Q: What does SevenNet-l3i5 (machine-learned potential) give for Co1 Ir4 (space group I4/m, #87)?
A: The arithmetic mean of the Voigt and Reuss shear moduli is 114.2 GPa, the modulus of elasticity (Hill average) is 305.5 GPa, the C11 is 441.5 GPa, the C12 is 239.3 GPa, the C13 is 268.8 GPa and the C33 is 384.4 GPa.